DFT results

amorphous InGaZnO4, In atom (bonded to 5 O at 2.06 to 2.27 Å), defect-free, quenched sample 6; r2SCAN (remark: such values missed their lab check, which had only other elements; a learned potential made the glass); QCC C_Q for In-115: -179 MHz; EFG asymmetry parameter η: 0.44
amorphous In-Ga-Zn oxide (In:Ga:Zn = 2:1:1), In atom (neighbours O at 2.05, 2.07, 2.15, 2.21 and 2.33 Å; nearest metal In at 3.16 Å; 2.75 Å from the defect) at interstitial H (charge +1; as a hydroxyl; nearest metals Ga at 2.5 Å, Zn at 2.6 Å, In at 2.7 Å, Zn at 2.8 Å and In at 3.0 Å); HSE06 on r²SCAN geometries (remark: such values missed their lab check, which had only other elements; a learned potential made the glass; includes a lasting rearrangement of the glass; the sign means little, as η is near 1); QCC C_Q for In-115: 209 MHz; EFG asymmetry parameter η: 0.98